Calculated properties

Ba3Sr4Ge13 (Cmcm) | r²SCAN | volume: 27.1 Å³ per atom